Simulation summary

Task: estimate the ωB97M-V/C-PCM//B3LYP-D4 result for the aqueous cleavage of the Si-N bond of SiF3-N(SiH3)2 (a cluster model of silicon nitride) by water (2 further explicit waters, in pure water, associative path) (remark: this method missed its lab check; ωB97M-V's Si-N barriers are far below those from measured etch rates).
Answer: Gibbs free energy barrier at 25 °C (largest rise from the reactants or any preceding minimum) 46.0 kJ mol⁻¹ and decadic logarithm of the Eyring–Polanyi rate per bond in s⁻¹ at 25 °C in neat water 4.7